formula & symmetry & case & functional & remark & result \\
\hline
In3GaO6 & R3 & - & PBEsol & doubtful & harmonic average of the effective mass of holes over crystal directions 1.701 m_0 \\
InAlO3 & No. 8 & -1.5% uniaxial strain along [001] & PBE & doubtful & harmonic average of the effective mass of holes over crystal directions 4.309 m_0 \\
IGZO (InGaZnO4) & No. 160 & -1.6% biaxial strain in the (0001) plane & RPBE & - & harmonic average of the effective mass of holes over crystal directions 1.147 m_0 \\
ordered Hf0.25Zr0.5Ti0.25O2 & No. 121 & - & mBJ & - & harmonic average of the effective mass of holes over crystal directions 1.944 m_0 \\
copper tungsten sulfide (Cu2WS4) & - & two-dimensional crystal, +1% uniaxial strain in its plane, at right angles to a shortest lattice vector & PBEsol & - & harmonic average of the effective mass of holes over crystal directions 0.550 m_0; ΔE vs. the undeformed cell 0.652 meV/atom; uniaxial membrane stress (negative in compression) 0.576 N/m \\
magnesium metagermanate (MgGeO3) & No. 12 & +2% biaxial strain in the (001) plane & revPBE+D3(BJ) & - & harmonic average of the effective mass of holes over crystal directions 3.175 m_0 \\
ordered Ge0.5Si0.5O2 & No. 4 & +3% uniaxial strain along [100] & MS2 & doubtful & harmonic average of the effective mass of holes over crystal directions 2.886 m_0 \\
InGaAlAs3 & No. 8 & -0.5% uniaxial strain along [001] & PBEsol & - & harmonic average of the effective mass of holes over crystal directions 0.095 m_0; ΔE vs. the undeformed cell 0.130 meV/atom; σ (uniaxial, tension positive) -0.319 GPa \\
GeSi11 & No. 8 & +2.4% biaxial strain in the (001) plane & optB88-vdW & - & harmonic average of the effective mass of holes over crystal directions 0.195 m_0 \\
orthorhombic iron disulphide & - & - & PBE & doubtful & harmonic average of the effective mass of holes over crystal directions 0.884 m_0 \\
ordered Ge2.5Si0.5N4 & No. 82 & +1% biaxial strain in the (001) plane, other dimensions held & PBEsol & doubtful & harmonic average of the effective mass of holes over crystal directions 1.445 m_0; ΔE vs. the undeformed cell 2.551 meV/atom \\
In3AlN4 & Pm & - & LDA & - & harmonic average of the effective mass of holes over crystal directions 0.178 m_0 \\